{"compound": "4H-carborundum", "system": "complex formed by a carbon antisite on the silicon site and a silicon vacancy, 4H polytype, charge -3, spin 1/2, on the hexagonal site of Si and the quasi-cubic site of Si, about Cs symmetry, nucleus: C with 1 C at 1.57 Å and 2 Si at 1.88 Å, with the most spin", "method": "PBEsol on HSE06 geometries", "carbon-13 contact hyperfine coupling [MHz]": 85.1, "anisotropic ¹³C HFC A_aniso (A∥ = A_iso + 2A_aniso) [MHz]": 56.3, "local spin population from Voronoi analysis [electrons]": 0.621}